Computed values

Calculations on polar orthorhombic (Pca21) ZrO2 with Cd on 6.25% of the cation sites and compensating vacancies on 3.12% of the O sites (stress-free, one quasi-random Zr30Cd2O62 cell, uniform polarization reversal with oxygen crossing the cation planes, through Pbcm) with r²SCAN (remark: the same calculation in r2SCAN+rVV10 missed its lab check; real films switch at far lower fields) yield an intrinsic coercive field from the path's steepest slope (forward) of 16.0 MV/cm and an intrinsic coercive field from the path's steepest slope (backward) of 15.9 MV/cm. Calculations on HfO2 (polar orthorhombic Pca2₁) doped with Pb on 6.25% of the cation sublattice and charge-balanced by vacancies on 3.12% of O sites (fully relaxed, one Hf30Pb2O62 SQS, uniform shift-across (SA) switching path through Pbcm, O passing through the cation planes) with GGA-PBEsol (remark: the same calculation in r2SCAN+rVV10 missed its lab check; real films switch at far lower fields) yield an intrinsic coercive field from the path's steepest slope (forward) of 17.9 MV/cm and an intrinsic coercive field from the path's steepest slope (backward) of 18.2 MV/cm. Calculations on polar orthorhombic (Pca21) ZrO2 with Ce on 12.5% of the cation sites, with the dopants clustered on neighbouring sites (stress-free, Zr28Ce4O64 cell, uniform polarization reversal through the tetragonal structure) with r2SCAN+rVV10 (remark: this method missed its lab check; real films switch at far lower fields) yield an intrinsic coercive field from the path's steepest slope (forward) of 6.8 MV/cm and an intrinsic coercive field from the path's steepest slope (backward) of 6.8 MV/cm. Calculations on HfO2:(Al,F) in the polar Pca2₁ phase, 6.25% cation-site Al and 3.12% anion-site F (stress-free, single Hf30Al2O62F2 special quasirandom structure, collective polarization reversal through the nonpolar tetragonal intermediate) with DFT-LDA (remark: the same calculation in r2SCAN+rVV10 missed its lab check; the tetragonal structure is distorted; real films switch at far lower fields) yield an intrinsic coercive field from the path's steepest slope (forward) of 15.9 MV/cm and an intrinsic coercive field from the path's steepest slope (backward) of 17.7 MV/cm. Calculations on polar orthorhombic (Pca21) HfO2 with Ti on 6.25% of the cation sites (biaxially strained (-3%) (111) film, single Hf30Ti2O64 SQS, coherent polarization reversal through the tetragonal structure) with GGA-PBEsol (remark: the same calculation in r2SCAN+rVV10 missed its lab check; real films switch at far lower fields) yield an intrinsic coercive field from the path's steepest slope (forward) of 10.7 MV/cm and an intrinsic coercive field from the path's steepest slope (backward) of 13.4 MV/cm. With r²SCAN, we obtain for ferroelectric orthorhombic (Pca2_1) HfO2 with 3.12% uncompensated oxygen vacancies (per O site) (zero stress, Hf32O62 supercell, homogeneous switching via Pbcm with O atoms crossing the cation planes) (remark: the same calculation in r2SCAN+rVV10 missed its lab check; real films switch at far lower fields) an intrinsic coercive field from the path's steepest slope (forward) of 17.2 MV/cm and an intrinsic coercive field from the path's steepest slope (backward) of 17.2 MV/cm. With r²SCAN, we obtain for Al:HfO2 (polar Pca2_1, 12.5% cation substitution, adjacent cation planes ⊥ a filled in sequence, compensating vacancies on 3.12% of O sites) (σ = 0, Hf28Al4O62 cell, uniform +P → tetragonal → −P switching) (remark: the same calculation in r2SCAN+rVV10 missed its lab check; the tetragonal structure is distorted; real films switch at far lower fields) an intrinsic coercive field from the path's steepest slope (forward) of 18.5 MV/cm and an intrinsic coercive field from the path's steepest slope (backward) of 38.8 MV/cm. Calculations on Er-doped wurtzite AlN with Er on 16.7% of cation sites (stress-free, one Al40Er8N48 SQS, homogeneous ferroelectric reversal along the path through the layered-hexagonal nonpolar reference) with r²SCAN (remark: the same calculation in r2SCAN+rVV10 missed its lab check; real films switch at far lower fields) yield an intrinsic coercive field from the path's steepest slope (forward) of 28.1 MV/cm and an intrinsic coercive field from the path's steepest slope (backward) of 27.8 MV/cm. With DFT-LDA, we obtain for wurtzite Al0.67Sc0.33N with La on 16.7% of the cation sites ((0001) film at +1% biaxial strain, one quasi-random Al24Sc16La8N48 cell, uniform polarization reversal through the layered hexagonal structure) (remark: the same calculation in r2SCAN+rVV10 missed its lab check; real films switch at far lower fields) an intrinsic coercive field from the path's steepest slope (forward) of 18.8 MV/cm and an intrinsic coercive field from the path's steepest slope (backward) of 24.9 MV/cm. Calculations on Hf0.5Zr0.5O2 (polar orthorhombic Pca2₁) doped with Ca on 3.12% of the cation sublattice and charge-balanced by vacancies on 1.56% of O sites (film orientation (111), biaxial strain -2%, one Zr16Hf15CaO63 SQS, switching path: uniform, polar ↔ spacer layer swap) with GGA-PBEsol (remark: the same calculation in r2SCAN+rVV10 missed its lab check; real films switch at far lower fields) yield an intrinsic coercive field from the path's steepest slope (forward) of 8.1 MV/cm and an intrinsic coercive field from the path's steepest slope (backward) of 5.6 MV/cm. With r²SCAN, we obtain for wurtzite GaN in which Be replaces 2.08% of the cations and O replaces 2.08% of the anions (stress-free, one Ga47BeN47O SQS, homogeneous ferroelectric reversal along the path through the layered-hexagonal nonpolar reference) (remark: the same calculation in r2SCAN+rVV10 missed its lab check; real films switch at far lower fields) an intrinsic coercive field from the path's steepest slope (forward) of 37.4 MV/cm and an intrinsic coercive field from the path's steepest slope (backward) of 37.2 MV/cm. With GGA-PBEsol, we obtain for Yb-doped wurtzite AlN with Yb on 4.17% of cation sites (stress-free, one Al46Yb2N48 SQS, homogeneous ferroelectric reversal along the path through the layered-hexagonal nonpolar reference) (remark: the same calculation in r2SCAN+rVV10 missed its lab check; real films switch at far lower fields) an intrinsic coercive field from the path's steepest slope (forward) of 25.6 MV/cm and an intrinsic coercive field from the path's steepest slope (backward) of 26.0 MV/cm. With DFT-LDA, we obtain for HfO2 (polar orthorhombic Pca2₁) doped with Ba on 3.12% of the cation sublattice and charge-balanced by vacancies on 1.56% of O sites (biaxially strained (-1%) (001) film, single Hf31BaO63 SQS, coherent polarization reversal through the tetragonal structure) (remark: the same calculation in r2SCAN+rVV10 missed its lab check; real films switch at far lower fields) an intrinsic coercive field from the path's steepest slope (forward) of 16.7 MV/cm and an intrinsic coercive field from the path's steepest slope (backward) of 9.2 MV/cm. Calculations on Er-doped wurtzite AlN with Er on 8.33% of cation sites (stress-free, one Al44Er4N48 SQS, homogeneous ferroelectric reversal along the path through the layered-hexagonal nonpolar reference) with r2SCAN+rVV10 (remark: this method missed its lab check; real films switch at far lower fields) yield an intrinsic coercive field from the path's steepest slope (forward) of 28.6 MV/cm and an intrinsic coercive field from the path's steepest slope (backward) of 28.5 MV/cm. Calculations on Y-doped wurtzite Al0.75Sc0.25N with Y on 16.7% of cation sites (biaxially strained (+3%) (0001) film, single Al28Sc12Y8N48 SQS, coherent polarization reversal through the layered hexagonal phase) with GGA-PBEsol (remark: the same calculation in r2SCAN+rVV10 missed its lab check; real films switch at far lower fields) yield an intrinsic coercive field from the path's steepest slope (forward) of 8.6 MV/cm and an intrinsic coercive field from the path's steepest slope (backward) of 8.7 MV/cm. Calculations on polar orthorhombic (Pca21) Hf0.5Zr0.5O2 with Ce on 6.25% of the cation sites ((001) layer under equibiaxial strain of 0%, one Hf15Zr15Ce2O64 special quasi-random cell, domain-wall-free switching through Pbcm with oxygen displaced across the cation layers) with GGA-PBEsol (remark: the same calculation in r2SCAN+rVV10 missed its lab check; real films switch at far lower fields) yield an intrinsic coercive field from the path's steepest slope (forward) of 15.9 MV/cm and an intrinsic coercive field from the path's steepest slope (backward) of 16.0 MV/cm. Calculations on polar orthorhombic (Pca21) HfO2 with Ni on 6.25% of the cation sites and compensating vacancies on 3.12% of the O sites (stress-free, one quasi-random Hf30Ni2O62 cell, uniform polarization reversal with oxygen crossing the cation planes, through Pbcm) with r²SCAN (remark: the same calculation in r2SCAN+rVV10 missed its lab check; real films switch at far lower fields) yield an intrinsic coercive field from the path's steepest slope (forward) of 29.1 MV/cm and an intrinsic coercive field from the path's steepest slope (backward) of 17.2 MV/cm. Calculations on polar orthorhombic (Pca21) ZrO2 with Y on 6.25% of the cation sites and compensating vacancies on 1.56% of the O sites ((111) film at +1% biaxial strain, one quasi-random Zr30Y2O63 cell, uniform polarization reversal through the tetragonal structure) with DFT-LDA (remark: the same calculation in r2SCAN+rVV10 missed its lab check; real films switch at far lower fields) yield an intrinsic coercive field from the path's steepest slope (forward) of 7.2 MV/cm and an intrinsic coercive field from the path's steepest slope (backward) of 6.3 MV/cm. Calculations on Hf0.5Zr0.5O2:(Sc,Ta) in the polar Pca2₁ phase, on 3.12% and 3.12% of cation sites respectively (fully relaxed, one Hf15Zr15ScTaO64 SQS, uniform shift-across (SA) switching path through Pbcm, O passing through the cation planes) with r²SCAN (remark: the same calculation in r2SCAN+rVV10 missed its lab check; real films switch at far lower fields) yield an intrinsic coercive field from the path's steepest slope (forward) of 16.6 MV/cm and an intrinsic coercive field from the path's steepest slope (backward) of 16.6 MV/cm. Calculations on orthorhombic Pca2₁ HfO2 (stress-free, uniform polarization reversal with the polar and spacer layers swapping roles) with DFT-LDA (remark: the same calculation in r2SCAN+rVV10 missed its lab check; another path to the same state is lower; real films switch at far lower fields) yield an intrinsic coercive field from the path's steepest slope (forward) of 22.8 MV/cm and an intrinsic coercive field from the path's steepest slope (backward) of 22.8 MV/cm. Calculations on HfO2 (polar orthorhombic, Pca2_1) co-doped with La on 3.12% and Sc on 3.12% of cation sites, with charge-compensating vacancies on 1.56% of the O sublattice (fully relaxed, one Hf30LaScO63 SQS, uniform shift-across (SA) switching path through Pbcm, O passing through the cation planes) with DFT-LDA (remark: the same calculation in r2SCAN+rVV10 missed its lab check; real films switch at far lower fields) yield an intrinsic coercive field from the path's steepest slope (forward) of 18.2 MV/cm and an intrinsic coercive field from the path's steepest slope (backward) of 18.5 MV/cm. With r2SCAN+rVV10, we obtain for polar orthorhombic (Pca21) Hf0.5Zr0.5O2 with Ga on 12.5% of the cation sites and Nb on 12.5% of the cation sites (stress-free, one quasi-random Hf12Zr12Ga4Nb4O64 cell, uniform polarization reversal with the polar and spacer layers swapping roles) (remark: this method missed its lab check; another path to the same state is lower; real films switch at far lower fields) an intrinsic coercive field from the path's steepest slope (forward) of 6.0 MV/cm and an intrinsic coercive field from the path's steepest slope (backward) of 5.6 MV/cm. With GGA-PBEsol, we obtain for polar orthorhombic (Pca21) ZrO2 with Ge on 6.25% of the cation sites ((111) film at +2% biaxial strain, one quasi-random Zr30Ge2O64 cell, uniform polarization reversal through the tetragonal structure) (remark: the same calculation in r2SCAN+rVV10 missed its lab check; the polar phase is strongly distorted; the tetragonal structure is distorted; real films switch at far lower fields) an intrinsic coercive field from the path's steepest slope (forward) of 8.6 MV/cm and an intrinsic coercive field from the path's steepest slope (backward) of 5.8 MV/cm. With r²SCAN, we obtain for polar orthorhombic (Pca21) HfO2 with Si on 6.25% of the cation sites (biaxially strained (+1%) (111) film, single Hf30Si2O64 SQS, coherent polarization reversal through the tetragonal structure) (remark: the same calculation in r2SCAN+rVV10 missed its lab check; the tetragonal structure is distorted; real films switch at far lower fields) an intrinsic coercive field from the path's steepest slope (forward) of 34.2 MV/cm and an intrinsic coercive field from the path's steepest slope (backward) of 17.6 MV/cm.